Simulation summary

formula	symmetry	experimental value	method	result
α-GeTe	-	-	r2SCAN+rVV10	electron effective mass in the lightest direction 0.09 m0; heaviest principal electron mass 0.32 m0; electron DOS mass 0.60 m0; energy separation to the next conduction band at the CBM 0.29 eV; smallest splitting between the lowest and next conduction bands near the conduction band minimum 0.23 eV; abs(Ec↑ − Ec↓) 0.00 eV
stibnite-type BiSbSe₃	-	-	r2SCAN+rVV10	electron effective mass in the lightest direction 0.29 m0; heaviest principal electron mass 0.67 m0; energy separation to the next conduction band at the CBM 0.51 eV; smallest splitting between the lowest and next conduction bands near the conduction band minimum 0.30 eV; abs(Ec↑ − Ec↓) 0.00 eV; lowest hole effective mass in any crystal direction 0.90 m0
As1 P1 Pt1	P2₁3	-	r2SCAN+rVV10	electron effective mass in the lightest direction 0.20 m0; heaviest principal electron mass 0.20 m0; energy separation to the next conduction band at the CBM 0.00 eV; smallest splitting between the lowest and next conduction bands near the conduction band minimum 0.00 eV; abs(Ec↑ − Ec↓) 0.00 eV; lowest hole effective mass in any crystal direction 0.23 m0
In2 Se3	Cm	In2 Se3 (phase not stated): electron mass = 0.24 m_e	r2SCAN	electron effective mass in the lightest direction 0.21 m0; heaviest principal electron mass 11.43 m0; energy separation to the next conduction band at the CBM 0.18 eV; smallest splitting between the lowest and next conduction bands near the conduction band minimum 0.15 eV; abs(Ec↑ − Ec↓) 0.00 eV; lowest hole effective mass in any crystal direction 0.62 m0
Se6 Si2 Sn1 Zr1	P3̄1c	-	r2SCAN+rVV10	electron effective mass in the lightest direction 2.05 m0; heaviest principal electron mass 4.37 m0; energy separation to the next conduction band at the CBM 0.04 eV; smallest splitting between the lowest and next conduction bands near the conduction band minimum 0.00 eV; abs(Ec↑ − Ec↓) 0.00 eV; lowest hole effective mass in any crystal direction 0.74 m0
B1 LiH	-	-	r2SCAN+rVV10	electron effective mass in the lightest direction 0.31 m0; heaviest principal electron mass 0.31 m0; abs(Ec↑ − Ec↓) 0.00 eV; lowest hole effective mass in any crystal direction 0.49 m0; effective hole mass mh* along the direction of largest mass 0.49 m0; depth of the highest opposite-spin valence state below the valence band maximum 0.00 eV
Ge4CO6	F-43m	-	r2SCAN	electron effective mass in the lightest direction 0.39 m0; heaviest principal electron mass 0.39 m0; energy separation to the next conduction band at the CBM 1.71 eV; smallest splitting between the lowest and next conduction bands near the conduction band minimum 1.66 eV; abs(Ec↑ − Ec↓) 0.00 eV; lowest hole effective mass in any crystal direction 12.89 m0
Ge1 Mo1 N4	R3m	-	r2SCAN	electron effective mass in the lightest direction 0.61 m0; heaviest principal electron mass 19.6 m0; energy separation to the next conduction band at the CBM 1.78 eV; smallest splitting between the lowest and next conduction bands near the conduction band minimum 1.64 eV; abs(Ec↑ − Ec↓) 0.00 eV; lowest hole effective mass in any crystal direction 0.40 m0
Hg1 Li2 O4 Si1	I4̄2m	-	r2SCAN	electron effective mass in the lightest direction 0.34 m0; heaviest principal electron mass 0.47 m0; electron DOS mass 0.37 m0; energy separation to the next conduction band at the CBM 4.62 eV; smallest splitting between the lowest and next conduction bands near the conduction band minimum 4.56 eV; abs(Ec↑ − Ec↓) 0.00 eV
Se1 Te1 W1	P6₃mc	-	r2SCAN+rVV10	electron effective mass in the lightest direction 0.50 m0; heaviest principal electron mass 0.50 m0; energy separation to the next conduction band at the CBM 0.70 eV; smallest splitting between the lowest and next conduction bands near the conduction band minimum 0.47 eV; abs(Ec↑ − Ec↓) 0.00 eV; lowest hole effective mass in any crystal direction 0.86 m0
Ge1 O5 Sb2	Cmc2₁	-	a calculation of effective masses (r2SCAN on PBE0's structure, without spin-orbit coupling)	electron effective mass in the lightest direction 0.72 m0; heaviest principal electron mass 1.04 m0; electron DOS mass 0.80 m0; energy separation to the next conduction band at the CBM 1.27 eV; smallest splitting between the lowest and next conduction bands near the conduction band minimum 1.06 eV; abs(Ec↑ − Ec↓) 0.00 eV
Pb1 S5 Sn2	Pnma	-	r2SCAN+rVV10	electron effective mass in the lightest direction 0.26 m0; electron DOS mass 1.32 m0; energy separation to the next conduction band at the CBM 0.00 eV; smallest splitting between the lowest and next conduction bands near the conduction band minimum 0.00 eV; abs(Ec↑ − Ec↓) 0.00 eV; lowest hole effective mass in any crystal direction 0.41 m0
Mg1 Pb1 S8 Sc4	F4̄3m	-	a calculation of effective masses (r2SCAN on HSE06's structure, without spin-orbit coupling)	electron effective mass in the lightest direction 0.76 m0; heaviest principal electron mass 0.76 m0; electron DOS mass 1.17 m0; energy separation to the next conduction band at the CBM 0.00 eV; smallest splitting between the lowest and next conduction bands near the conduction band minimum 0.00 eV; abs(Ec↑ − Ec↓) 0.00 eV
Ag1 Br1 F3 H1 Sr3	Imm2	-	r2SCAN	electron effective mass in the lightest direction 0.45 m0; energy separation to the next conduction band at the CBM 1.27 eV; smallest splitting between the lowest and next conduction bands near the conduction band minimum 1.15 eV; abs(Ec↑ − Ec↓) 0.00 eV; lowest hole effective mass in any crystal direction 0.60 m0; splitting between the top two valence bands at the VBM 2.93 eV
Lu2 O7 Sn2	Fd3̄m	-	r2SCAN	electron effective mass in the lightest direction 0.34 m0; heaviest principal electron mass 0.34 m0; electron DOS mass 0.34 m0; energy separation to the next conduction band at the CBM 2.09 eV; smallest splitting between the lowest and next conduction bands near the conduction band minimum 1.97 eV; abs(Ec↑ − Ec↓) 0.00 eV